Computed values

We ran HSE06 on the C₆Hf₅Ta (010) surface (C2/m) (14.6 Å film) and found that its work function φ is 3.25 eV.